Calculated properties

With LAK on r²SCAN geometries, we obtain for the nearest metal to an H on metal at interstitial H (charge -1) in low-density non-crystalline InGaZnO₄ (mass density 5.53 g/cm³) (remark: such values missed their lab check, which had only other elements; a learned potential made the glass; some sites include a lasting rearrangement of the glass; most sites probably have a lower form) a mean absolute nuclear quadrupole coupling constant C_Q of indium-115 across 9 sites where that atom is indium of 227 MHz, a min abs(C_Q) for ¹¹⁵In over 9 sites where that atom is In of 106 MHz, a ¹¹⁵In C_Q magnitude (max. of 9 In sites) of 501 MHz, a 1σ spread in the magnitude of C_Q(¹¹⁵In) across 9 In sites of 155 MHz, a size of the quadrupole coupling C_Q of ¹¹⁵In (mean over the 5 sites where it's bonded to 4 O and 1 H) of 289 MHz and a size of the quadrupole coupling C_Q of ¹¹⁵In (mean over the 4 sites where it's bonded to 5 O and 1 H) of 150 MHz.